Computed values

## P4/nmm CaHI(001) on F-43m GaAs(100)
r2SCAN+rVV10 results
ideal work of separation: 0.315 J/m2
shortest interatomic distance across the interface: 3.45 Å
interface dipole barrier: -0.392 eV

## BaNb7O9(001)/PdP2O6(010) stack
r2SCAN+rVV10 results
shortest interatomic distance across the interface: 2.76 Å

## TbZn(100)/LaCd(100) stack
r2SCAN+rVV10 results
ideal work of separation: 2.24 J/m2
shortest interatomic distance across the interface: 2.56 Å
contact potential difference Φ(TbZn) − Φ(LaCd): 0.434 eV

## dinickel germanide (001)/calcium fluoride (111) stack
r2SCAN+rVV10 results
shortest interatomic distance across the interface: 2.11 Å
interface dipole barrier: 1.02 eV

## Hf3Au on amorphous HfO2
r2SCAN meta-GGA results
remark: a learned potential made the glass
work function of the separated electrode: 3.59 eV
work of separation with slabs frozen at the interface geometry: 3.54 J/m2

## monolayer GaSe on Ag(111)
r2SCAN+rVV10 with HSE06 band edges results
remark: this method failed a lab check: a barrier's change between two contacts, against spectra
barrier height ΦBn: 0.596 eV
barrier height ΦBp: 2.39 eV

## tantalum(110)/bismuth tantalate (010) stack
r2SCAN+rVV10 results
remark: this method failed a lab check: work of separation
ideal work of separation: 1.58 J/m2

## P6/mmm NdGa2(10-11) on Pmn21 Cu2CdGeS4(010)
r2SCAN+rVV10 results
shortest interatomic distance across the interface: 2.35 Å
interface dipole barrier: -0.832 eV